Calculations on Rb2MgThTe4 (P2/m) with r2SCAN+rVV10 yield a density-of-states mass of conduction electrons of 1.2 m0, an effective density of states at the conduction band edge at 300 K of 3.2e+19 cm^-3, a splitting between the lowest and second-lowest conduction bands of 0.88 eV, an effective mass (holes) of 0.96 m0, a mdh* of 1.8 m0 and a valence band effective density of states Nv at 300 K of 6.2e+19 cm^-3. With r2SCAN meta-GGA, we obtain for Ca4PuH10 (R-3m) a size of the spin moment per plutonium atom with spin-orbit interaction included of 4.28 μB and a total spin moment (SOC included) of 5.77 μB per formula unit. With r2SCAN+U+rVV10, we obtain for NiCl2·2H2O (C2/m) a ΔE to next VB (same spin) of 0.41 eV. With r2SCAN meta-GGA, we obtain for Co6InAs4 (P-6m2) a bulk modulus B0 of 146 GPa. With r2SCAN+U, we obtain for K4CdPu3O12 (Im-3m) a formation enthalpy of -2.40 eV per atom. Calculations on BaRhSb (P2_1/c) with r2SCAN+rVV10 yield an EFG Vzz (Ba) of -4.13 ×10²¹ V/m², a Ba-site field-gradient asymmetry parameter of 0.60, an absolute value of the nuclear quadrupole coupling constant of barium of 23.6 MHz, a highest nuclear quadrupole resonance frequency of barium of 12.5 MHz, an EFG Vzz (Rh) of 7.26 ×10²¹ V/m² and a Rh-site field-gradient asymmetry parameter of 0.98. With r2SCAN with spin–orbit coupling, we obtain for BaAg2S2 (Pnma) a valence-band spin-splitting energy of 0.00 meV, a valence-band spin-splitting coefficient α of 0.00 eV Å, a SOC-induced conduction-band spin splitting of 0.00 meV and a linear spin-splitting coefficient of the conduction band of 0.00 eV Å. Calculations on Ba2Be2UO6 (R-3m) with r2SCAN+U yield a density-of-states mass of conduction electrons of 4.5 m0, an effective density of states at the conduction band edge at 300 K of 2.4e+20 cm^-3, a spacing of the two lowest conduction bands in the spin channel of the CBM of 0.16 eV, a separation between the spin-up and spin-down conduction band minima of 0.30 eV, an effective mass (holes) of 7.4 m0 and a mdh* of 4.1 m0. Calculations on C10H8CdCl2N2 (C2/c) with r2SCAN+rVV10 yield a density-of-states mass of conduction electrons of 4.8 m0, an effective density of states at the conduction band edge at 300 K of 2.6e+20 cm^-3, a splitting between the lowest and second-lowest conduction bands of 0.40 eV, an effective mass (holes) of 2.7 m0, a mdh* of 5.6 m0 and a valence band effective density of states Nv at 300 K of 3.3e+20 cm^-3. With r2SCAN+rVV10, we obtain for C6H15N3O9 (P2_1) a formation enthalpy of -0.62 eV per atom. With r2SCAN meta-GGA, we obtain for tin-119 Mössbauer spectra of Sm3CuSnS7 (P6_3) an isomeric shift of Sn referred to CaSnO3 or SnO2 of 1.35 mm/s, a tin quadrupole splitting Δ of 0.24 mm/s, an EFG Vzz (Sn) of -2.95 ×10²¹ V/m² and a Sn-site field-gradient asymmetry parameter of 0.00. Calculations on Y2VRu5Si2 (P4/mbm) with r2SCAN meta-GGA yield a wavelength of the dip in reflectivity of 430 nm and a R_min at the reflectivity dip of 51 %.